Simulation summary

amorphous In-Ga-Zn-O (In:Ga:Zn = 10:1:1), In atom (bonded to 6 O; 3.34 Å from the defect) at an O vacancy holding one H (charge -1; as H on metal; the missing O was bonded to 3 In; nearest metals In at 2.1 Å, In at 2.2 Å, In at 2.3 Å, In at 2.6 Å and In at 3.6 Å) by r2SCAN (remark: not checked against measurements; a learned potential made the glass; it may ionize in a larger cell; metals trap two of the electrons, and in HSE06 such forms are almost never as stable as charge +1; without the cell's charged background, about 0.2 eV higher per unit of positive charge; with the core hole its sign may differ) => initial-state ΔBE(In 1s) vs. the In mean in the defect-free film -0.13 eV, initial-state chemical shift of the In 1s XPS binding energy from the same atom's defect-free value 0.14 eV
amorphous In-Ga-O with In:Ga = 3:1, In atom (bonded to 6 O; 3.91 Å from the defect) at interstitial H (charge +1; as a hydroxyl; nearest metals In at 2.7 Å, In at 2.8 Å, In at 2.8 Å, In at 3.0 Å and In at 3.0 Å) by r2SCAN (remark: not checked against measurements; a learned potential made the glass; includes a lasting rearrangement of the glass; without the cell's charged background, about 0.2 eV higher per unit of positive charge; with the core hole its sign may differ) => initial-state ΔBE(In 1s) vs. the In mean in the defect-free film -0.06 eV, initial-state chemical shift of the In 1s XPS binding energy from the same atom's defect-free value 0.18 eV
InGaZnO4 quenched into the amorphous state at 3 K ps⁻¹, In atom (bonded to 6 O; 3.86 Å from the defect) at interstitial H (charge -1; as a hydroxyl; nearest metals Ga at 2.4 Å, In at 2.5 Å, Zn at 2.6 Å, In at 2.6 Å and Ga at 3.5 Å) by r2SCAN (remark: not checked against measurements; a learned potential made the glass; metals trap two of the electrons, and in HSE06 such forms are almost never as stable as charge +1; includes a lasting rearrangement of the glass; without the cell's charged background, about 0.2 eV higher per unit of positive charge; with the core hole its sign may differ) => initial-state ΔBE(In 1s) vs. the In mean in the defect-free film 0.21 eV, initial-state chemical shift of the In 1s XPS binding energy from the same atom's defect-free value 0.11 eV
amorphous In-Zn-O with In:Zn = 2:1, In atom (bonded to 6 O; to 5 O without the defect; 3.73 Å from the defect) at an O vacancy holding one H (charge +1; as H on metal; the missing O was bonded to 3 In; nearest metals In at 2.0 Å, In at 2.1 Å, In at 2.8 Å, In at 3.3 Å and In at 3.7 Å) by r2SCAN (remark: not checked against measurements; a learned potential made the glass; without the cell's charged background, about 0.2 eV higher per unit of positive charge; with the core hole its sign may differ) => initial-state ΔBE(In 1s) vs. the In mean in the defect-free film -0.03 eV, initial-state chemical shift of the In 1s XPS binding energy from the same atom's defect-free value -0.23 eV